Computed values

1. monoclinic Ba₂SiTeSe₃ [P2₁/m, #11]: SevenNet-l3i5+D3(BJ) (machine-learned potential) cell volume per atom 31 Å³ per atom